Relaxed structures from a DFT study of the reaction O-H* + FeCp2 → O-Fe(C5H5)* + CpH (first ligand exchange) on hydroxylated monoclinic HfO2(-111), with 2.3 terminal OH and 2.3 bridging OH per nm²

They can include metastable forms and reference structures, such as a clean host or a free molecule. Learned potentials proposed many of the starting structures, and made any amorphous part.

A slab (C10FeH22Hf36O78, net moment 2 μB), relaxed in r2SCAN+rVV10 with the first 45 atoms held:
147
Lattice="11.8704 0 0 -4.9449 11.0328 0 0 0 30" pbc="T T F"
H 5.751 0.775 6.004
H 0.148 4.439 6
H 6.411 8.122 6.001
O 6.536 0.742 6.556
O 0.933 4.409 6.553
O 7.196 8.091 6.554
H 7.313 2.317 6.789
H 1.708 5.995 6.787
H -3.897 9.674 6.787
O 7.827 3.063 7.194
O 2.221 6.74 7.193
O -3.384 10.418 7.194
O 10.59 0.437 7.717
O 4.985 4.115 7.717
O -0.62 7.793 7.717
O 4.18 0.523 7.891
O -1.425 4.201 7.891
O 4.84 7.878 7.891
O 1.743 1.992 8.309
Hf 9.5 2.307 8.263
O 8.008 5.67 8.308
Hf 3.895 5.984 8.263
O 2.403 9.348 8.307
Hf -1.71 9.662 8.263
Hf 6.26 0.164 8.485
O 8.253 0.694 8.528
Hf 3.756 2.563 8.468
Hf 0.655 3.841 8.484
O 2.648 4.372 8.528
Hf -1.849 6.241 8.467
Hf 6.92 7.519 8.484
O -2.957 8.05 8.527
Hf 4.416 9.918 8.467
Hf 0.508 0.409 8.787
Hf 6.774 4.087 8.787
Hf 1.168 7.764 8.787
O 5.817 2.116 9.188
O 0.213 5.793 9.187
O 6.478 9.47 9.187
O -0.556 2.245 9.378
O 5.71 5.923 9.378
O 0.104 9.6 9.378
O 8.502 3.201 9.728
O 2.897 6.879 9.728
O -2.708 10.556 9.728
O 3.699 2.766 10.436
O -1.907 6.448 10.435
O 4.356 10.119 10.434
O 6.615 0.149 10.786
O 1.008 3.825 10.787
O 7.272 7.496 10.786
O 0.204 0.301 10.937
O 6.472 3.976 10.94
O 0.867 7.655 10.939
Hf 5.49 1.975 11.298
Hf -0.116 5.656 11.294
Hf 6.153 9.332 11.3
Hf -0.268 2.275 11.544
Hf 5.999 5.952 11.547
Hf 0.395 9.633 11.545
O 4.226 0.413 11.622
O -1.381 4.092 11.619
O 4.888 7.765 11.628
O 9.624 1.685 11.677
O 4.019 5.357 11.674
O -1.577 9.036 11.682
Hf 8.511 3.496 11.75
Hf 2.907 7.171 11.75
Hf -2.701 10.843 11.755
Hf 8.363 0.117 11.987
Hf 2.755 3.795 11.986
Hf -2.855 7.481 11.993
O 1.771 1.792 12.355
O 8.037 5.473 12.359
O 2.436 9.146 12.358
O 7.236 1.951 12.51
O 1.63 5.628 12.505
O -3.968 9.303 12.485
O -1.057 6.685 12.845
O 5.208 10.37 12.842
O 4.553 3.008 12.851
O -0.276 2.537 13.575
O 5.979 6.182 13.583
O 0.403 9.908 13.572
O 8.799 3.529 13.923
O 3.196 7.198 13.923
O -2.41 10.883 13.932
O 2.426 3.657 14.085
O -3.191 7.328 14.096
O 3.088 11.012 14.091
Hf 1.473 1.675 14.504
Hf 7.738 5.357 14.512
Hf 2.132 9.034 14.512
O 5.595 1.393 14.749
O -0.006 5.065 14.744
O 6.237 8.735 14.689
Hf 7.587 1.929 14.804
Hf 4.494 3.212 14.815
Hf 1.985 5.601 14.806
Hf -1.109 6.889 14.802
Hf 5.153 10.564 14.811
Hf -3.621 9.266 14.869
O 0.239 0.097 14.98
Hf -1.259 3.467 15.03
O 6.509 3.772 15.026
Hf 5.004 7.145 15.026
O 0.907 7.447 15.013
Hf -0.604 10.821 15.023
O -1.506 8.909 15.344
O 9.657 1.579 15.406
O 4.054 5.243 15.418
O 3.26 1.668 15.584
O -2.34 5.335 15.583
O 3.917 9.012 15.582
O 0.41 2.702 16.111
O 6.69 6.41 16.109
O 1.069 10.062 16.112
H 0.927 3.458 16.499
H 7.204 7.162 16.499
H 1.587 10.82 16.498
O 7.304 1.322 16.737
O 1.695 5.006 16.737
O -3.893 8.776 16.742
H 6.16 9.882 16.947
H 8.099 1.277 17.275
H 2.494 4.961 17.268
H 10.483 0.467 17.453
H -2.009 6.71 17.566
H -0.378 8.873 17.71
C 6.051 10.588 17.789
H 1.091 0.687 17.937
C -4.444 10.904 18.335
C -1.95 7.426 18.376
Fe -3.294 9.144 18.437
C -1.096 8.564 18.455
H 4.38 9.447 18.832
C 5.372 9.871 18.912
C -2.757 7.358 19.54
C -1.433 9.253 19.624
C -4.397 10.436 19.659
H 8.398 6.586 19.777
C 6.203 9.768 19.963
H -0.999 10.183 19.96
C -2.461 8.509 20.305
H -3.734 10.814 20.424
H 5.991 9.265 20.897
H -2.893 8.763 21.261

A slab (C10FeH22Hf36O78), relaxed in r2SCAN+rVV10 with the first 45 atoms held:
147
Lattice="11.8704 0 0 -4.9449 11.0328 0 0 0 30" pbc="T T F"
H 5.751 0.775 6.004
H 0.148 4.439 6
H 6.411 8.122 6.001
O 6.536 0.742 6.556
O 0.933 4.409 6.553
O 7.196 8.091 6.554
H 7.313 2.317 6.789
H 1.708 5.995 6.787
H -3.897 9.674 6.787
O 7.827 3.063 7.194
O 2.221 6.74 7.193
O -3.384 10.418 7.194
O 10.59 0.437 7.717
O 4.985 4.115 7.717
O -0.62 7.793 7.717
O 4.18 0.523 7.891
O -1.425 4.201 7.891
O 4.84 7.878 7.891
O 1.743 1.992 8.309
Hf 9.5 2.307 8.263
O 8.008 5.67 8.308
Hf 3.895 5.984 8.263
O 2.403 9.348 8.307
Hf -1.71 9.662 8.263
Hf 6.26 0.164 8.485
O 8.253 0.694 8.528
Hf 3.756 2.563 8.468
Hf 0.655 3.841 8.484
O 2.648 4.372 8.528
Hf -1.849 6.241 8.467
Hf 6.92 7.519 8.484
O -2.957 8.05 8.527
Hf 4.416 9.918 8.467
Hf 0.508 0.409 8.787
Hf 6.774 4.087 8.787
Hf 1.168 7.764 8.787
O 5.817 2.115 9.188
O 0.213 5.793 9.187
O 6.478 9.47 9.187
O -0.555 2.245 9.378
O 5.71 5.923 9.378
O 0.105 9.6 9.378
O 8.502 3.201 9.729
O 2.897 6.879 9.728
O -2.708 10.556 9.728
O 3.699 2.765 10.429
O -1.908 6.45 10.439
O 4.362 10.116 10.436
O 6.61 0.143 10.789
O 1.005 3.828 10.787
O 7.284 7.51 10.8
O 0.208 0.291 10.942
O 6.472 3.98 10.936
O 0.861 7.662 10.943
Hf 5.493 1.977 11.291
Hf -0.124 5.665 11.314
Hf 6.154 9.329 11.292
Hf -0.267 2.277 11.537
Hf 6 5.959 11.541
O 4.221 0.414 11.605
O -1.383 4.085 11.614
O 4.885 7.772 11.61
Hf 0.384 9.638 11.582
O 9.626 1.672 11.667
Hf 8.512 3.486 11.75
O 4.023 5.367 11.671
Hf 2.902 7.179 11.747
O -1.59 9.034 11.696
Hf -2.687 10.854 11.751
Hf 8.358 0.118 11.98
Hf 2.757 3.807 11.968
Hf -2.825 7.45 12.014
O 1.775 1.793 12.344
O 8.038 5.464 12.36
O 2.417 9.156 12.357
O 7.23 1.944 12.497
O 1.632 5.64 12.495
O -3.973 9.303 12.54
O 4.558 3.014 12.831
O -1.067 6.66 12.881
O 5.216 10.348 12.85
O -0.283 2.522 13.565
O 5.995 6.232 13.57
O 0.358 9.922 13.622
O 8.801 3.487 13.902
O 3.21 7.203 13.908
O -2.387 10.888 13.937
O 2.419 3.685 14.047
O -3.178 7.324 14.129
O 3.096 11.021 14.075
Hf 1.475 1.696 14.49
Hf 7.739 5.334 14.499
Hf 2.114 9.038 14.496
Hf -3.618 9.305 14.724
O 5.598 1.402 14.775
Hf 7.589 1.918 14.808
Hf 4.498 3.239 14.787
O -0.007 5.051 14.764
Hf 1.986 5.607 14.789
O 6.272 8.76 14.808
Hf 5.145 10.569 14.808
Hf -1.123 6.853 14.918
O 0.254 0.086 15.016
Hf -1.263 3.443 15.033
O 6.514 3.771 14.998
Hf 5.002 7.142 15.028
O 0.91 7.441 14.99
Hf -0.598 10.862 15.165
O 9.67 1.553 15.419
O 4.067 5.262 15.398
O -1.528 8.924 15.381
O 3.262 1.743 15.493
O 9.502 5.253 15.564
O 3.925 9.017 15.563
O 0.423 2.695 16.086
O 6.687 6.364 16.101
O 1.166 10.072 16.077
H 0.947 3.435 16.494
H 7.253 7.077 16.474
H 1.684 10.799 16.508
O 7.331 1.347 16.748
O 1.729 4.976 16.708
O -3.691 8.631 16.727
H -2.557 10.994 16.736
H -0.291 6.001 17.025
H 8.124 1.331 17.29
H 2.505 4.93 17.273
Fe -1.77 8.554 17.368
H 7.613 9.076 17.363
H 4.97 0.725 17.47
C -0.727 6.811 17.608
C -2.023 10.693 17.649
H 1 8.242 17.775
C 4.078 0.481 18.042
H 9.104 6.062 18.121
C 0.032 7.919 18.122
C -1.967 6.762 18.318
C -2.917 10.779 18.811
H -3.918 10.369 18.857
C -0.753 8.535 19.125
C 3.923 0.883 19.337
C -1.982 7.826 19.262
H -0.504 9.449 19.641
C 2.645 0.427 19.818
H 4.654 1.434 19.914
H -2.787 8.081 19.933
H 2.252 0.596 20.811

A slab (C10FeH22Hf36O78), relaxed in r2SCAN+rVV10 with the first 45 atoms held:
147
Lattice="11.8704 0 0 -4.9449 11.0328 0 0 0 30" pbc="T T F"
H 5.751 0.775 6.004
H 0.148 4.439 6
H 6.411 8.122 6.001
O 6.536 0.742 6.556
O 0.933 4.409 6.553
O 7.196 8.091 6.554
H 7.313 2.317 6.789
H 1.708 5.995 6.787
H -3.897 9.674 6.787
O 7.827 3.063 7.194
O 2.221 6.74 7.193
O -3.384 10.418 7.194
O 10.59 0.437 7.717
O 4.985 4.115 7.717
O -0.62 7.793 7.717
O 4.18 0.523 7.891
O -1.425 4.201 7.891
O 4.84 7.878 7.891
O 1.743 1.992 8.309
Hf 9.5 2.307 8.263
O 8.008 5.67 8.308
Hf 3.895 5.984 8.263
O 2.403 9.348 8.307
Hf -1.71 9.662 8.263
Hf 6.26 0.164 8.485
O 8.253 0.694 8.528
Hf 3.756 2.563 8.468
Hf 0.655 3.841 8.484
O 2.648 4.372 8.528
Hf -1.849 6.241 8.467
Hf 6.92 7.519 8.484
O -2.957 8.05 8.527
Hf 4.416 9.918 8.467
Hf 0.508 0.409 8.787
Hf 6.774 4.087 8.787
Hf 1.168 7.764 8.787
O 5.817 2.115 9.188
O 0.213 5.793 9.187
O 6.478 9.47 9.187
O -0.555 2.245 9.378
O 5.71 5.923 9.378
O 0.105 9.6 9.378
O 8.502 3.201 9.729
O 2.897 6.879 9.728
O -2.708 10.556 9.728
O 3.699 2.767 10.429
O -1.904 6.463 10.445
O 4.365 10.12 10.429
O 6.607 0.144 10.784
O 1.006 3.831 10.786
O 7.291 7.508 10.805
O 0.207 0.295 10.942
O 6.476 3.984 10.94
O 0.859 7.658 10.946
Hf 5.492 1.974 11.289
Hf -0.125 5.666 11.315
Hf 6.16 9.328 11.289
Hf -0.267 2.282 11.541
Hf 6.003 5.964 11.542
O 4.221 0.412 11.607
O -1.387 4.088 11.594
O 4.886 7.769 11.593
Hf 0.382 9.635 11.586
O 9.63 1.672 11.678
Hf 8.514 3.486 11.749
O 4.029 5.365 11.678
Hf 2.905 7.177 11.744
O -1.592 9.032 11.698
Hf -2.69 10.854 11.748
Hf 8.356 0.117 11.967
Hf 2.757 3.807 11.966
Hf -2.824 7.457 12.03
O 1.775 1.795 12.342
O 2.424 9.158 12.34
O 8.046 5.468 12.368
O 7.226 1.942 12.492
O 1.634 5.636 12.498
O -3.972 9.312 12.537
O 4.552 3.004 12.831
O 5.199 10.322 12.837
O -1.07 6.641 12.901
O -0.268 2.58 13.564
O 6.017 6.269 13.574
O 0.345 9.881 13.62
O 8.804 3.476 13.896
O 3.227 7.203 13.899
O -2.368 10.899 13.941
O 2.428 3.68 14.051
O 3.095 11.026 14.062
O -3.155 7.356 14.168
Hf 1.482 1.713 14.485
Hf 7.744 5.327 14.487
Hf 2.117 9.036 14.475
Hf -3.603 9.352 14.749
O 5.59 1.406 14.783
Hf 7.586 1.917 14.796
Hf 4.496 3.233 14.786
O 0.004 5.053 14.802
Hf 1.996 5.609 14.788
O 6.294 8.773 14.841
Hf 5.141 10.573 14.787
O 0.217 0.144 14.887
Hf -1.11 6.823 14.939
O 6.512 3.77 14.965
Hf 5.007 7.165 15.028
O 0.92 7.437 14.953
Hf -1.263 3.442 15.055
Hf -0.611 10.861 15.181
O 9.667 1.552 15.423
O 4.082 5.264 15.381
O 9.496 5.231 15.533
O -1.547 8.939 15.518
O 3.931 9.014 15.549
O 3.252 1.739 15.554
O 1.204 10.067 16.047
O 0.434 2.691 16.108
O 6.657 6.314 16.109
H 0.951 3.446 16.497
H 1.714 10.8 16.475
O 7.318 1.364 16.744
O 1.795 4.976 16.714
H 7.178 6.795 16.763
H -2.8 7.501 16.808
O -3.768 9.431 16.81
H 0.046 7.377 17.04
H 2.629 4.91 17.189
H -4.347 10.093 17.193
H 8.112 1.36 17.286
H 4.822 0.836 17.37
Fe -1.902 9.521 17.496
C -0.782 6.891 17.553
C -2.148 7.407 17.669
C 4.224 0.099 17.905
H 2.231 1.107 18.05
C 2.888 0.312 18.375
H 0.78 9.538 18.414
C -0.576 6.013 18.603
C -0.194 9.969 18.565
C -2.739 6.692 18.771
H 0.374 5.562 18.851
H 8.088 6.751 19.056
C -1.787 5.878 19.342
C -2.357 10.307 19.31
C -1.211 9.47 19.412
H -3.303 10.142 19.803
H -1.16 8.547 19.969
H -1.925 5.243 20.207

A slab (C10FeH22Hf36O78), relaxed in r2SCAN+rVV10 with the first 45 atoms held:
147
Lattice="11.8704 0 0 -4.9449 11.0328 0 0 0 30" pbc="T T F"
H 5.751 0.775 6.004
H 0.148 4.439 6
H 6.411 8.122 6.001
O 6.536 0.742 6.556
O 0.933 4.409 6.553
O 7.196 8.091 6.554
H 7.313 2.317 6.789
H 1.708 5.995 6.787
H -3.897 9.674 6.787
O 7.827 3.063 7.194
O 2.221 6.74 7.193
O -3.384 10.418 7.194
O 10.59 0.437 7.717
O 4.985 4.115 7.717
O -0.62 7.793 7.717
O 4.18 0.523 7.891
O -1.425 4.201 7.891
O 4.84 7.878 7.891
O 1.743 1.992 8.309
Hf 9.5 2.307 8.263
O 8.008 5.67 8.308
Hf 3.895 5.984 8.263
O 2.403 9.348 8.307
Hf -1.71 9.662 8.263
Hf 6.26 0.164 8.485
O 8.253 0.694 8.528
Hf 3.756 2.563 8.468
Hf 0.655 3.841 8.484
O 2.648 4.372 8.528
Hf -1.849 6.241 8.467
Hf 6.92 7.519 8.484
O -2.957 8.05 8.527
Hf 4.416 9.918 8.467
Hf 0.508 0.409 8.787
Hf 6.774 4.087 8.787
Hf 1.168 7.764 8.787
O 5.817 2.115 9.188
O 0.213 5.793 9.187
O 6.478 9.47 9.187
O -0.555 2.245 9.378
O 5.71 5.923 9.378
O 0.105 9.6 9.378
O 8.502 3.201 9.729
O 2.897 6.879 9.728
O -2.708 10.556 9.728
O 3.699 2.765 10.429
O -1.908 6.449 10.44
O 4.361 10.116 10.435
O 6.61 0.143 10.789
O 1.005 3.828 10.787
O 7.284 7.51 10.799
O 0.208 0.291 10.943
O 6.472 3.98 10.937
O 0.861 7.662 10.943
Hf 5.493 1.977 11.291
Hf -0.124 5.665 11.315
Hf 6.154 9.329 11.292
Hf -0.267 2.277 11.537
Hf 6.001 5.959 11.541
O 4.221 0.414 11.605
O -1.383 4.085 11.614
O 4.885 7.772 11.61
Hf 0.384 9.637 11.581
O 9.626 1.672 11.666
Hf 8.512 3.486 11.75
O 4.023 5.367 11.672
Hf 2.902 7.179 11.746
O -1.591 9.034 11.696
Hf -2.687 10.854 11.751
Hf 8.359 0.118 11.98
Hf 2.757 3.807 11.968
Hf -2.825 7.45 12.013
O 1.775 1.793 12.344
O 8.038 5.464 12.36
O 2.417 9.156 12.357
O 7.23 1.943 12.498
O 1.632 5.64 12.495
O -3.973 9.303 12.54
O 4.557 3.013 12.831
O -1.067 6.661 12.88
O 5.216 10.348 12.85
O -0.283 2.52 13.565
O 5.995 6.233 13.57
O 0.357 9.921 13.621
O 8.8 3.487 13.902
O 3.209 7.204 13.908
O -2.387 10.887 13.937
O 2.419 3.683 14.049
O -3.177 7.324 14.13
O 3.095 11.021 14.075
Hf 1.475 1.696 14.49
Hf 7.738 5.334 14.499
Hf 2.114 9.038 14.497
Hf -3.619 9.305 14.724
O 5.597 1.402 14.776
Hf 7.588 1.918 14.807
Hf 4.497 3.238 14.788
O -0.007 5.051 14.761
Hf 1.986 5.607 14.788
O 6.271 8.76 14.807
Hf 5.145 10.569 14.808
Hf -1.123 6.854 14.919
O 0.253 0.086 15.017
Hf -1.263 3.443 15.033
O 6.514 3.771 14.996
Hf 5.002 7.142 15.028
O 0.91 7.441 14.992
Hf -0.598 10.861 15.165
O 9.67 1.553 15.417
O 4.067 5.262 15.397
O -1.529 8.927 15.384
O 3.262 1.74 15.496
O 9.502 5.253 15.564
O 3.924 9.018 15.563
O 0.423 2.696 16.086
O 6.686 6.364 16.101
O 1.164 10.073 16.078
H 0.946 3.438 16.491
H 7.251 7.078 16.475
H 1.682 10.802 16.508
O 7.33 1.348 16.747
O 1.73 4.972 16.707
O -3.691 8.628 16.728
H -2.567 10.998 16.753
H -0.289 6 17.019
H 8.124 1.33 17.289
H 2.505 4.921 17.271
Fe -1.771 8.551 17.371
H 7.619 9.078 17.366
H 4.954 0.738 17.484
C -0.727 6.809 17.602
C -2.031 10.692 17.662
H 0.998 8.242 17.773
C 4.069 0.478 18.059
H 9.106 6.054 18.116
C 0.031 7.916 18.12
C -1.965 6.753 18.315
C -2.918 10.757 18.83
H -3.917 10.341 18.877
C -0.752 8.525 19.127
C -1.98 7.813 19.263
C 3.921 0.861 19.361
H -0.504 9.437 19.648
C 2.648 0.393 19.843
H 4.651 1.408 19.942
H -2.785 8.065 19.936
H 2.26 0.544 20.841

A slab (C10FeH22Hf36O78), relaxed in r2SCAN+rVV10 with the first 45 atoms held:
147
Lattice="11.8704 0 0 -4.9449 11.0328 0 0 0 30" pbc="T T F"
H 5.751 0.775 6.004
H 0.148 4.439 6
H 6.411 8.122 6.001
O 6.536 0.742 6.556
O 0.933 4.409 6.553
O 7.196 8.091 6.554
H 7.313 2.317 6.789
H 1.708 5.995 6.787
H -3.897 9.674 6.787
O 7.827 3.063 7.194
O 2.221 6.74 7.193
O -3.384 10.418 7.194
O 10.59 0.437 7.717
O 4.985 4.115 7.717
O -0.62 7.793 7.717
O 4.18 0.523 7.891
O -1.425 4.201 7.891
O 4.84 7.878 7.891
O 1.743 1.992 8.309
Hf 9.5 2.307 8.263
O 8.008 5.67 8.308
Hf 3.895 5.984 8.263
O 2.403 9.348 8.307
Hf -1.71 9.662 8.263
Hf 6.26 0.164 8.485
O 8.253 0.694 8.528
Hf 3.756 2.563 8.468
Hf 0.655 3.841 8.484
O 2.648 4.372 8.528
Hf -1.849 6.241 8.467
Hf 6.92 7.519 8.484
O -2.957 8.05 8.527
Hf 4.416 9.918 8.467
Hf 0.508 0.409 8.787
Hf 6.774 4.087 8.787
Hf 1.168 7.764 8.787
O 5.817 2.116 9.188
O 0.213 5.793 9.187
O 6.478 9.47 9.187
O -0.556 2.245 9.378
O 5.71 5.923 9.378
O 0.104 9.6 9.378
O 8.502 3.201 9.728
O 2.897 6.879 9.728
O -2.708 10.556 9.728
O 3.7 2.765 10.434
O -1.907 6.445 10.433
O 4.362 10.129 10.441
O 6.618 0.147 10.793
O 1.007 3.824 10.783
O 7.271 7.509 10.789
O 0.205 0.298 10.941
O 6.471 3.976 10.939
O 0.865 7.655 10.938
Hf 5.495 1.975 11.297
Hf -0.115 5.653 11.294
Hf 6.143 9.34 11.311
Hf -0.268 2.276 11.546
Hf 5.998 5.956 11.542
Hf 0.394 9.634 11.544
O 4.225 0.414 11.614
O -1.381 4.091 11.614
O 4.882 7.769 11.618
O 9.629 1.681 11.686
O 4.02 5.359 11.674
O -1.587 9.038 11.675
Hf -2.698 10.85 11.75
Hf 8.512 3.495 11.751
Hf 2.905 7.171 11.751
Hf 8.372 0.113 12.008
Hf 2.756 3.796 11.981
Hf -2.851 7.474 11.982
O 8.034 5.474 12.35
O 1.771 1.795 12.353
O 2.431 9.148 12.359
O 7.242 1.949 12.508
O 1.627 5.624 12.499
O -3.975 9.307 12.514
O 4.55 3.009 12.842
O -1.055 6.685 12.845
O 5.208 10.35 12.886
O -0.271 2.548 13.575
O 5.991 6.222 13.572
O 0.376 9.888 13.574
O 8.8 3.542 13.918
O 3.189 7.183 13.909
O -2.403 10.884 13.918
O 2.428 3.66 14.081
O -3.182 7.337 14.081
O 3.079 11.008 14.109
Hf 1.471 1.683 14.506
Hf 7.736 5.362 14.508
Hf 2.124 9.029 14.507
O 5.588 1.394 14.724
O -0.011 5.074 14.741
Hf 7.588 1.935 14.801
Hf 4.493 3.21 14.806
Hf 1.981 5.603 14.798
Hf -1.113 6.89 14.807
O 6.26 8.75 14.795
Hf -3.619 9.286 14.791
Hf 5.141 10.57 14.883
O 0.25 0.1 15.004
Hf -1.263 3.471 15.033
O 6.501 3.779 14.993
Hf 4.999 7.137 15.03
O 0.899 7.449 15.012
Hf -0.597 10.826 15.033
O 9.658 1.59 15.377
O 4.056 5.245 15.412
O -1.544 8.925 15.401
O 3.26 1.665 15.579
O -2.343 5.348 15.577
O 3.902 8.972 15.556
O 0.428 2.729 16.094
O 6.679 6.383 16.103
O 1.079 10.076 16.101
H 0.943 3.487 16.483
H 7.209 7.126 16.491
H 1.591 10.841 16.482
O 7.281 1.367 16.718
O 1.702 5.013 16.733
O -3.853 8.67 16.733
H -3.022 8.619 17.214
H 6.054 9.648 17.208
H 8.048 1.28 17.295
H 2.505 4.961 17.257
C 5.51 10.432 17.726
H 0.13 1.017 17.843
C 11.042 0.636 18.153
H 3.546 9.478 18.252
C 4.231 10.303 18.367
C 10.12 1.278 19.027
C 8.973 0.434 19.17
H 7.279 8.211 19.445
H 10.274 2.222 19.527
Fe 5.703 10.478 19.737
H 8.108 0.635 19.784
C 6.891 8.895 20.185
H -3.425 10.503 20.242
C -4.367 10.116 20.597
H 4.924 7.982 20.734
C 5.638 8.782 20.856
C 6.627 10.758 21.522
C 5.473 9.934 21.682
H -0.132 0.68 21.996
H 4.616 10.155 22.297

A slab (C5FeH16Hf36O78), relaxed in r2SCAN+rVV10 with the first 45 atoms held:
136
Lattice="11.8704 0 0 -4.9449 11.0328 0 0 0 30" pbc="T T F"
H 5.751 0.775 6.004
H 0.148 4.439 6
H 6.411 8.122 6.001
O 6.536 0.742 6.556
O 0.933 4.409 6.553
O 7.196 8.091 6.554
H 7.313 2.317 6.789
H 1.708 5.995 6.787
H -3.897 9.674 6.787
O 7.827 3.063 7.194
O 2.221 6.74 7.193
O -3.384 10.418 7.194
O 10.59 0.437 7.717
O 4.985 4.115 7.717
O -0.62 7.793 7.717
O 4.18 0.523 7.891
O -1.425 4.201 7.891
O 4.84 7.878 7.891
O 1.743 1.992 8.309
Hf 9.5 2.307 8.263
O 8.008 5.67 8.308
Hf 3.895 5.984 8.263
O 2.403 9.348 8.307
Hf -1.71 9.662 8.263
Hf 6.26 0.164 8.485
O 8.253 0.694 8.528
Hf 3.756 2.563 8.468
Hf 0.655 3.841 8.484
O 2.648 4.372 8.528
Hf -1.849 6.241 8.467
Hf 6.92 7.519 8.484
O -2.957 8.05 8.527
Hf 4.416 9.918 8.467
Hf 0.508 0.409 8.787
Hf 6.774 4.087 8.787
Hf 1.168 7.764 8.787
O 5.817 2.115 9.188
O 0.213 5.793 9.187
O 6.478 9.47 9.187
O -0.555 2.245 9.378
O 5.71 5.923 9.378
O 0.105 9.6 9.378
O 8.502 3.201 9.729
O 2.897 6.879 9.728
O -2.708 10.556 9.728
O 3.701 2.774 10.431
O -1.906 6.444 10.432
O 4.371 10.138 10.44
O 6.618 0.148 10.792
O 1.008 3.822 10.779
O 7.278 7.52 10.785
O 0.206 0.292 10.946
O 6.468 3.982 10.939
O 0.863 7.656 10.937
Hf 5.495 1.981 11.293
Hf -0.112 5.65 11.289
Hf 6.149 9.331 11.296
Hf -0.269 2.277 11.547
Hf 0.386 9.633 11.538
O 4.217 0.416 11.592
O -1.38 4.089 11.613
Hf 6.003 5.962 11.553
O 4.878 7.77 11.578
O 9.633 1.673 11.703
O 4.028 5.358 11.696
O -1.599 9.039 11.684
Hf -2.7 10.852 11.75
Hf 8.507 3.513 11.769
Hf 2.911 7.17 11.755
Hf 8.363 0.12 11.992
Hf 2.756 3.797 11.979
Hf -2.854 7.46 11.984
O 2.432 9.149 12.348
O 1.771 1.797 12.352
O 8.031 5.486 12.354
O 7.234 1.962 12.496
O 1.628 5.62 12.492
O -3.995 9.302 12.555
O 4.544 2.996 12.842
O -1.053 6.68 12.836
O 5.219 10.289 12.899
O -0.275 2.542 13.577
O 5.999 6.319 13.569
O 0.38 9.918 13.561
O 8.813 3.515 13.929
O 3.18 7.179 13.92
O -2.382 10.895 13.912
O 8.028 0.017 14.072
O 2.431 3.664 14.08
O -3.159 7.364 14.085
Hf 1.474 1.696 14.507
Hf 2.12 9.033 14.481
Hf 7.69 5.435 14.59
O 5.603 1.402 14.739
O -0.005 5.066 14.718
Hf 7.596 1.947 14.793
Hf 4.497 3.208 14.803
Hf 1.976 5.605 14.792
Hf -1.103 6.879 14.796
Hf -3.554 9.302 14.778
Hf 5.149 10.598 14.849
O 0.265 0.104 14.963
Hf -1.267 3.478 15.03
O 6.494 3.781 14.979
O 0.896 7.451 15.008
Hf -0.58 10.844 15.036
Hf 4.985 7.092 15.116
O 6.298 8.802 15.183
O 9.671 1.569 15.441
O 4.05 5.23 15.432
O -1.52 8.936 15.381
O 3.882 9.051 15.478
O 3.268 1.667 15.579
O -2.318 5.348 15.576
O 6.744 6.421 16.035
O 0.422 2.718 16.099
O 1.086 10.077 16.095
H 0.931 3.471 16.498
H 1.606 10.825 16.488
O 7.303 1.37 16.733
O 1.691 5.042 16.734
O -3.669 8.793 16.786
Fe 6.441 8.049 17.132
H -2.881 8.493 17.242
H 8.097 1.364 17.274
H 2.491 4.967 17.261
H 3.668 7.339 17.599
H 4.43 9.918 17.831
C 4.625 7.688 17.969
C 5 9.066 18.171
H 5.713 5.818 18.535
C 5.643 6.894 18.59
C 6.223 9.104 18.872
C 6.633 7.75 19.124
H 6.787 9.995 19.103
H 7.551 7.434 19.597
